{"compound": "L21 MnPd2Sb", "system": "+1.6% uniaxial strain along [001]", "method": "LDA (VWN)", "calculated band gap [eV]": 0.00}
{"compound": "La2YLuO6", "space_group": "P3m1, trigonal", "method": "LDA", "calculated smallest direct gap [eV]": 3.548}
{"compound": "Ru3RhN", "space_group": "Pm-3m, cubic", "method": "PET-OMat-S (machine-learned potential)", "bulk modulus [GPa]": 275}
{"compound": "PbSnO2", "space_group": "P4mm, tetragonal", "system": "+2% uniaxial strain along [001]", "method": "PBE+D3(BJ)", "volume [Å³/atom]": 18.9}